PBEsol run on Al2NP (P3m1), (11-20) surface, 5.2 Å film finished: E_vac − E_VBM = 5.41 eV